formula  symmetry  system  functional  result
tetragonal Sb4GaNAs4  No. 82  -  r2SCAN meta-GGA  density of states within about 0.2 eV of the Fermi level 0.095 states/eV per atom
rhombohedral CaCu4P2  No. 166  cell parameters taken from CaCu4As2  optB88-vdW  density of states within about 0.2 eV of the Fermi level 0.167 states/eV per atom
monoclinic NbWRuC3  No. 8  -  DFT (PBEsol)  density of states within about 0.2 eV of the Fermi level 0.292 states/eV per atom; shear modulus (Hill average) 222.4 GPa; Young's modulus (Hill average) 551.7 GPa; Drude plasma energy (mean over directions) 3.086 eV; resistivity times mean free path, ρλ (mean over directions) 20.59 10⁻¹⁶ Ω m²; Poisson's ratio (Hill average) 0.240
tetragonal TaSi2C3  No. 119  -  MS-B86bl  density of states within about 0.2 eV of the Fermi level 0.356 states/eV per atom
ZrGa2In  P4/mmm  -  DFT-LDA  density of states within about 0.2 eV of the Fermi level 0.460 states/eV per atom
orthorhombic TaMo5  No. 65  under biaxial strain of -1% in the (001) plane  DFT-LDA  density of states within about 0.2 eV of the Fermi level 0.511 states/eV per atom
Ni6BSn2  Fm-3m  -  r2SCAN meta-GGA  density of states within about 0.2 eV of the Fermi level 0.623 states/eV per atom
cubic MgRuPtAl  No. 216  -  HSE06 hybrid DFT  density of states within about 0.2 eV of the Fermi level 0.236 states/eV per atom; mean Fermi velocity 10.31 10⁵ m/s